First-principles data

Ca8Ta11AsO38 [P2, No. 3]; r2SCANh; calculated E_gap with SO coupling 4.27 eV; density ρ 6.37 g/cm³; energy above the lowest-energy combination of other phases 129 meV atom⁻¹